When HfGeO4 (space group No. 65) is calculated with r2SCAN+D3(BJ), the polycrystalline transverse sound velocity is 3.938 km/s and the Θ_D (elastic) is 589.5 K.